Calculated properties

According to r2SCAN, V_O in amorphous In-Ga-Zn-O (In:Ga:Zn = 2:1:3 at. ratio) (averaged over O sites with 2 In + 1 Zn neighbours) (remark: a learned potential made the glass; not checked against measurements) has an energy relative to the average O site (charge +2) of -0.08 eV.

According to r2SCAN, H interstitial in amorphous In-Ga-Zn-O (In:Ga:Zn = 2:3:1) (O site avg., first neighbours = 1 In + 2 Ga + 1 Zn) (remark: a learned potential made the glass; not checked against measurements) has an energy relative to the average O site (charge +1) of 0.17 eV.

At the r2SCAN level, H interstitial in amorphous In-Ga-Zn-O (In:Ga:Zn = 1:1:4) (averaged over O sites with 2 Ga + 1 Zn neighbours) (remark: a learned potential made the glass; not checked against measurements) shows an energy relative to the average O site (charge +1) of 0.18 eV.

According to r2SCAN, vacant O site in amorphous InGaZnO$_{4}$ (270 K/ps quench) (O site avg., first neighbours = 1 In + 1 Ga + 2 Zn) (remark: a learned potential made the glass; not checked against measurements) has an energy relative to the average O site (charge +2) of 0.04 eV.

At the r2SCAN level, H interstitial in amorphous In-Ga-Zn-O (In:Ga:Zn = 2:1:2) (averaged over O sites with 2 In + 1 Zn neighbours) (remark: a learned potential made the glass; not checked against measurements) shows an energy relative to the average O site (charge +1) of -0.42 eV.

According to r2SCAN, V_O in amorphous In-Ga-Zn-O (In:Ga:Zn = 3:1:2 at. ratio) (O site avg., first neighbours = 1 In + 1 Ga + 1 Zn) (remark: a learned potential made the glass; not checked against measurements) has an energy relative to the average O site (charge +2) of 0.08 eV.

At the r2SCAN level, H interstitial in amorphous In-Ga-Zn-O (In:Ga:Zn = 1:3:2) (averaged over O sites with 1 Ga + 2 Zn neighbours) (remark: a learned potential made the glass; not checked against measurements) shows an energy relative to the average O site (charge +1) of -0.26 eV.

According to r2SCAN, V_O in amorphous In-Ga-Zn-O (In:Ga:Zn = 4:1:1 at. ratio) (O site avg., first neighbours = 2 In + 1 Ga + 1 Zn) (remark: a learned potential made the glass; not checked against measurements) has an energy relative to the average O site (charge +2) of -0.09 eV.